Computed values

We ran LDA on Pt1 Rh3 (space group Cmmm) (cell parameters taken from PtPd$_{3}$) and found that its lowest ω$_{opt}$(Γ) (< 0 if imaginary) is 112.2 cm^-1.
We ran r2SCAN+D3(BJ)-ATM on Cs4BeP2 (space group R-3m) and found that its lowest ω$_{opt}$(Γ) (< 0 if imaginary) is 37.49 cm^-1, its mean electronic dielectric constant ε$_{∞}$ is 4.524 and its static refractive index n(0) averaged over directions is 2.127.
When ordered MgGe$_{2}$S$_{1.5}$Se$_{1.5}$ (space group Cm) is calculated with PBEsol, the lowest ω$_{opt}$(Γ) (< 0 if imaginary) is -33.28 cm^-1.
We ran MACE-MPA-0+D3(BJ) (machine-learned potential) on hexagonal-diamond Ge and found that its lowest ω$_{opt}$(Γ) (< 0 if imaginary) is 73.44 cm^-1.
We ran PBEsol on WPt (space group Pmma) and found that its lowest ω$_{opt}$(Γ) (< 0 if imaginary) is 90.76 cm^-1, its λ is 0.374 and its electronic mean free path ℓ at room temperature is 6.379 nm.
When Br1 Ga1 I2 (space group Cm) (cell parameters taken from AlBrI$_{2}$) is calculated with LDA, the lowest ω$_{opt}$(Γ) (< 0 if imaginary) is 32.06 cm^-1.
We ran PET-MAD-S 1.6 (machine-learned potential) on Mo3 Ti1 (space group Immm) and found that its lowest ω$_{opt}$(Γ) (< 0 if imaginary) is 177.8 cm^-1.
When ordered Ga$_{0.5}$Al$_{0.5}$P$_{0.375}$As$_{0.625}$ (space group Cm) is calculated with MACE-MPA-0 (machine-learned potential), the lowest ω$_{opt}$(Γ) (< 0 if imaginary) is 61.71 cm^-1.